{"compound": "Mo", "space_group": "Im-3m", "system": "free-standing 1.18 nm thick (111) film, 13 atomic layers, with 5.8 Cl atoms/nm² adsorbed in an ordered layer on the top face, 300 K, current along [10-1], by projection on atomic spheres", "method": "r²SCAN", "layer-resolved ballistic conductance fraction (layer 6 from the top) [%]": 6.3, "layer-resolved ballistic conductance fraction (layer 7 from the top) [%]": 7.5, "layer-resolved ballistic conductance fraction (layer 8 from the top) [%]": 6.8, "layer-resolved ballistic conductance fraction (layer 9 from the top) [%]": 6.4, "layer-resolved ballistic conductance fraction (layer 10 from the top) [%]": 7.8, "layer-resolved ballistic conductance fraction (layer 11 from the top) [%]": 10.4}
{"compound": "interstitial silicon under the surface of ferromagnetic nickel(100)", "system": "1.8 silicon atoms per nm², in the most stable of the sites lying 2.15 to 4.3 Å under the surface", "method": "rev-vdW-DF2", "remark": "metastable, as a structure with a displaced host atom lies over 1 eV lower", "Si z-coordinate relative to the top atoms of the clean slab (positive towards vacuum) [angstrom]": -3.89, "r(Si–nearest Ni) [angstrom]": 2.02, "partial charge on Si from Bader analysis [e]": 1.24, "ΔM_slab [μ_B]": -2.6}
{"compound": "pristine Ru(0001) slab", "system": "band of the C-C stretch of CH bonded to two C and Ru (mixed with the C-C stretch of CH bonded to two C; the lower in wavenumber of 2 such; one mode per cell) at the reacting site before the step C5H5* + H* → CpH (earlier: CpH dissociates at a bond to H), cell area 1.0 nm²", "method": "GGA-PBEsol", "average bond length for the stretching mode [angstrom]": 1.464}
{"compound": "near-interface P_Si in SiO2/4H-SiC (polar faces)", "system": "2.3 Å into the amorphous SiO2 from interface 2, the C face, (000-1), of 4H-SiC against SiO2, at a site bonded to 1 C + 3 O", "method": "HSE", "remark": "one site in one model; one charge is only metastable; its depth differs with its charge; this method missed its lab check; includes rebonding", "ΔQ (+1/-1) [amu^½ Å]": 8.4}
{"compound": "tantalum diboride", "space_group": "No. 191", "system": "Ni hopping between interstitial positions", "method": "optB86b-vdW on r2SCAN geometries", "remark": "not checked against measurements; a lower path may be missing", "in-plane migration barrier, (001) plane [eV]": 3.00, "3D migration barrier [eV]": 3.08, "formation energy of the highest transition state for Ni migration, referenced to bulk Ni [eV]": 7.12, "interstitial migration energy E_m along a path that never takes a substitutional site [eV]": 0.28}
{"compound": "gaseous Pt(NH2)F5", "method": "ωB97X-D3(BJ)", "permanent electric dipole moment (μ) [D]": 7.77}
{"compound": "Hf0.5Zr0.5O2 in the antipolar Pbca structure with a cation-site Sn doping level of 6.25%", "system": "polar-phase (111) in-plane lattice, ε_∥ = 0%, this phase in its lowest-energy epitaxial orientation, single quasirandom Hf15Zr15Sn2O64 supercell", "method": "r2SCAN+rVV10", "effective coordination number around O": 3.5, "mean bond length at O sites [angstrom]": 2.141}
{"compound": "an O vacancy in amorphous In-Zn oxide (In:Zn = 1:1)", "system": "mean over sites", "method": "HISS", "remark": "a learned potential made the glass; not checked against measurements; leaves out sites that trap nothing, so probably too deep for the whole film; some of its traps are shallow in r2SCAN, and may ionise in a larger cell", "transition level ε(0/+2) measured down from the CBM [eV]": -0.01, "(+2/0) charge transition level below the conduction band minimum, after any downhill hop in each charge state [eV]": -0.18}
{"compound": "cadmium(II) telluride", "system": "F-for-Te substitution, charge +1, atom: Te with 4 Cd at 2.76 to 2.87 Å, 5.4 Å from the defect", "method": "r2SCAN ΔSCF", "remark": "such values missed their lab check, which had only other elements", "Te 3d core-level shift relative to the perfect crystal [eV]": 0.37, "initial-state term of ΔE_B(Te 3d) (defective minus perfect crystal) [eV]": 0.37, "final-state contribution to the Te 3d core-level shift relative to the perfect crystal [eV]": 0.00}
{"compound": "HfF4(100) slab", "system": "ligand transfer F* + In(CH3)3 → CH3* + InF(CH3)2, which hands CH3 to a top Hf atom (originally bonded to 6 F), 1.52 nm² surface cell", "method": "r2SCAN+rVV10", "remark": "this method missed its lab check on barriers; a more strongly bound state lies off this path", "overall energy barrier, desorption included (largest energy rise from any state to any later state) [eV]": 2.15}
{"compound": "Ir2Si-terminated MnP-type IrSi(101) / 7.3 O atoms per nm² / Ir2Si-terminated MnP-type IrSi(101) junction", "system": "bottom-to-top order, close-packed directions parallel, both leads aligned", "method": "RPBE", "remark": "the same calculation in r2SCAN missed its lab check; an idealized interface; a lower structure may exist", "separation energy per unit area at the weakest plane [J/m^2]": 2.26}
{"compound": "the reaction HCOOH* → HCOO* + H* on Rh(211) precovered with 1.7 acac per nm²", "system": "1.78 nm² cell, acac: acetylacetonate", "method": "harmonic transition-state theory on optB88-vdW//rev-vdW-DF2", "remark": "the same calculation in rev-vdW-DF2 missed its lab check on clean surfaces' barriers; any barrier to entering the layer is left out", "log10(s_r) at 300 °C, with s_r the reactive sticking coefficient without blocking by the layer": 0.0}
{"compound": "gaseous MoCl5(SH)", "system": "name: pentachloro(sulfanyl)molybdenum", "method": "ωB97M-V//ωB97X-D3(BJ)", "remark": "not checked against measurements; unsure, as CCSD(T) disagrees", "adiabatic ionisation potential (AIP) for forming the rearranged cation [eV]": 7.54, "vertical first electron affinity [eV]": 4.42, "anion VDE [eV]": 5.08}
{"compound": "hydrogen-terminated germanium (111) surface with a single hydrogen atom on every outermost germanium atom", "system": "ordered monolayer of the alkene C12H7F17 (Ge-H* + R-CH=CH2 → Ge-CH2CH2R*, R = 1H,1H,2H,2H-perfluorodecyl), surface density 2.41 molecules per nm², 1 in each cell", "method": "rev-vdW-DF2", "remark": "this kind of calculation missed its lab check; such changes were mostly too negative", "work function shift relative to the uncoated surface, from the vacuum potential step in the absence of band bending [eV]": -0.06}
{"compound": "AlI3* dissociating to AlI2* + I* on Al/Ni-terminated NiAl(110) at 1.2 iPr-dad/nm²", "system": "1.64 nm² cell, iPr-dad: 1,4-diisopropyl-1,4-diazabutadiene", "method": "harmonic transition-state theory on RPBE//rev-vdW-DF2", "remark": "an earlier saddle may be higher; may be too fast, as any rise to the separated fragments isn't counted", "log10(s_r) at 300 °C, with s_r the reactive sticking coefficient without blocking by the layer": -2.7}
{"compound": "surface reaction SiI4_ads → SiI3_ads + I_ads on CoSi2(110), Co/Si termination", "method": "harmonic transition-state theory on rev-vdW-DF2", "remark": "this method missed its lab check on barriers", "log10(k_f/s⁻¹) at 200 °C": 12.1, "log10(k_f/s⁻¹) at 300 °C": 12.2, "log10(k_f/s⁻¹) at 400 °C": 12.3, "log10 of the reverse rate constant in s⁻¹ at 300 °C, per site at unit coverages": -0.9, "log10 γ at 300 °C, γ = reaction probability per gas-surface collision": 0.0}